{"formula": "amorphous HfO2 film surface with an areal OH density of 6.7/nm²", "case": "reaction O-H* + Hf(NMe2)4 → O-Hf(NMe2)3* + HNMe2 (Hf(NMe2)4 = tetrakis(dimethylamido)hafnium) at a full inhibitor layer of butyl(dimethylamino)dimethylsilane (bound by SiMe2(nBu)(NMe2) + H* → SiC6H15* + C2H7N; 2.5 per nm²), slab cell with a surface area of 1.19 nm²", "xc": "r2SCAN+rVV10", "remark": "a surface atom is drawn up, over an unknown barrier; an unconfirmed saddle; one patch of a glass that a learned potential made", "reacting H-N distance at the transition state [Å]": 1.38, "reacting Hf-O distance at the transition state [Å]": 2.35, "reacting O-H distance at the transition state [Å]": 1.16, "reacting Hf-N distance at the transition state [Å]": 2.21}
{"formula": "amorphous SiO2 film surface with an areal OH density of 4.1/nm²", "case": "reaction O-H* + ZrCp(NMe2)3 → O-Zr(C5H5)(NMe2)2* + HNMe2 (ZrCp(NMe2)3 = (cyclopentadienyl)tris(dimethylamido)zirconium) at a full inhibitor layer of (dimethylamino)trimethylsilane (bound by SiMe3(NMe2) + H* → SiC3H9* + C2H7N; 2.8 per nm²), less one molecule per cell,, slab cell with a surface area of 1.45 nm²", "xc": "r2SCAN+rVV10", "remark": "an unconfirmed saddle; one patch of a glass that a learned potential made; the slab has a lower form", "reacting H-N distance at the transition state [Å]": 1.26, "reacting Zr-O distance at the transition state [Å]": 3.87, "reacting O-H distance at the transition state [Å]": 1.25, "reacting Zr-N distance at the transition state [Å]": 2.23}
{"formula": "native-oxide model for ruthenium consisting of a disordered RuO2 layer on Ru(0001) with 3.8 OH per square nanometre", "case": "reaction O-H* + Hf(NMe2)4 → O-Hf(NMe2)3* + HNMe2 (Hf(NMe2)4 = tetrakis(dimethylamido)hafnium) at a full inhibitor layer of pyridine (bound by pyridine → pyridine*; 1.9 per nm²), slab cell with a surface area of 1.57 nm²", "xc": "r2SCAN+rVV10", "remark": "one patch of a glass that a learned potential made; the reference layer relaxed to a lower form", "reacting H-N distance at the transition state [Å]": 1.51, "reacting Hf-O distance at the transition state [Å]": 3.36, "reacting O-H distance at the transition state [Å]": 1.09, "reacting Hf-N distance at the transition state [Å]": 2.25}
{"formula": "amorphous Si3N4 surface with 4.3 NH2 nm⁻² and 4.3 NH nm⁻²", "case": "reaction N-H* + Hf(NMe2)4 → N-Hf(NMe2)3* + HNMe2 (Hf(NMe2)4 = tetrakis(dimethylamido)hafnium) at a full inhibitor layer of (3-aminopropyl)triethoxysilane (bound by APTES → SiC9H22NO3* + H*; 1.7 per nm²), slab cell with a surface area of 1.16 nm²", "xc": "r2SCAN+rVV10", "remark": "an unconfirmed saddle; one patch of a glass that a learned potential made; the reference layer relaxed to a lower form; the slab has a lower form", "reacting H-N distance at the transition state (shorter of two) [Å]": 1.20, "reacting H-N distance at the transition state (longer of two) [Å]": 1.41, "reacting Hf-N distance at the transition state (shorter of two) [Å]": 2.35, "reacting Hf-N distance at the transition state (longer of two) [Å]": 2.36}
{"formula": "a-Al2O3 (F coverage: 7.2 nm⁻²)", "case": "reaction [C6H6N]H* + Hf(NMe2)4 → [C6H6N]Hf(NMe2)3* + HNMe2 (Hf(NMe2)4 = tetrakis(dimethylamido)hafnium) at a full inhibitor layer of aniline (bound by aniline → aniline*; 0.9 per nm²), slab cell with a surface area of 1.11 nm²", "xc": "r2SCAN+rVV10", "remark": "an unconfirmed saddle; one patch of a glass that a learned potential made; the slab has a lower form", "reacting H-N distance at the transition state (shorter of two) [Å]": 1.15, "reacting H-N distance at the transition state (longer of two) [Å]": 1.53, "reacting Hf-N distance at the transition state (shorter of two) [Å]": 2.18, "reacting Hf-N distance at the transition state (longer of two) [Å]": 3.92}
{"formula": "amorphous Si2N2O (1.7 NH2/nm², 3.4 OH/nm², 3.4 NH/nm²)", "case": "reaction N-H* + Hf(NMe2)4 → N-Hf(NMe2)3* + HNMe2 (Hf(NMe2)4 = tetrakis(dimethylamido)hafnium) at a full inhibitor layer of (dimethylamino)trimethylsilane (bound by SiMe3(NMe2) + H* → SiC3H9* + C2H7N; 2.5 per nm²), less one molecule per cell,, slab cell with a surface area of 1.18 nm²", "xc": "r2SCAN+rVV10", "remark": "one patch of a glass that a learned potential made; the slab has a lower form", "reacting H-N distance at the transition state (shorter of two) [Å]": 1.28, "reacting H-N distance at the transition state (longer of two) [Å]": 1.32, "reacting Hf-N distance at the transition state (shorter of two) [Å]": 2.21, "reacting Hf-N distance at the transition state (longer of two) [Å]": 2.70}
{"formula": "bare tungsten(110)", "case": "reaction [C6H5N]H* + Zr(NMe2)4 → [C6H5N]Zr(NMe2)3* + HNMe2 (Zr(NMe2)4 = tetrakis(dimethylamido)zirconium) at a full inhibitor layer of aniline (bound by aniline → C6H6N* + ½ H2; 2.7 per nm²), slab cell with a surface area of 1.48 nm²", "xc": "r2SCAN+rVV10", "reacting H-N distance at the transition state (shorter of two) [Å]": 1.25, "reacting H-N distance at the transition state (longer of two) [Å]": 1.41, "reacting Zr-N distance at the transition state (shorter of two) [Å]": 2.38, "reacting Zr-N distance at the transition state (longer of two) [Å]": 2.39}